{"compound": "Ti4O5", "space_group": "I4/m", "method": "DFT-r2SCAN", "E_f [eV per atom]": -2.9}
{"compound": "CoFeNi2Rh3Zn3", "space_group": "R3m, no. 160", "method": "DFT-r2SCAN", "largest atomic magnetic moment [μB]": 3.36, "saturation magnetisation μ_0M_s [T]": 0.71, "magnitude of the spin polarization at the Fermi level [%]": 64, "energy gain of the FM state over the most stable alternative spin configuration [meV per magnetic atom]": 10.3}